Calculated properties

Compound  Case  Method  Remark  Ta 4f7/2 core-level shift with respect to the substrate line [eV]
clean (100) facet of the cubic polymorph of TaN (distorted structure)  surface Ta atom (bonded to 5 N, and to Cl of the adsorbate; 0.6 Å below the adsorbate-free surface's top heavy atom; one of 4 alike) beside intact adsorbed HfCl4, adsorbed at a surface density of 0.65 × 10¹⁴ per cm²  RPBE ΔSCF on r²SCAN+rVV10 geometries  its lab check passed, but had no case like this; the thin slab distorts; the surface is metastable, as it has a lower form; the slab is probably too thin, so it may be 0.4 eV off  -0.22